DFT results

zinc-blende ZnSe in F-43m (-1% biaxial strain in the (001) plane) was studied in DFT (PBE), where its strain energy Es equals 1.304 meV atom⁻¹.
A two-dimensional crystal of Sn3SSe5 was studied in revPBE (remark: doubtful), where its electron affinity (EA) equals 4.85 eV.
TiPtTe4 in P2/m was studied in vdW-DF2, where its N(E) within ~0.2 eV of EF equals 0.524 states/eV per atom, its DOS spin polarization near EF equals 27.77 % and its largest single-site spin moment (m_max) equals 0.221 μ_B.
indium monoselenide in I4/mcm, No. 140 (-1% [001] uniaxial strain) was studied in DFT (r2SCAN), where its ⟨ε⊥⟩ equals 0.274 %.
Pb2BiTaO6 in P4/mmm, No. 123 (at a pressure of 3 GPa) was studied in DFT (PBE), where its atomic volume equals 15.3 Å³ per atom.
Ba2NiB6O12 in R-3, No. 148 was studied in PET-OMat-S (machine-learned potential), where its atomic volume equals 11.8 Å³ per atom.
Within DFT (r2SCAN), HfZrGe2Se8 in C222, No. 21 (lattice fixed to that of HfZrTi2Se8) is found to have a calculated electronic band gap of 0.00 eV.
permingeatite (Cu3SbSe4) (+1.5% [110]/[001] shear strain) was studied in MACE-MPA-0 (machine-learned potential), where its strain energy Es equals 0.301 meV atom⁻¹ and its τ_shear equals 0.272 GPa.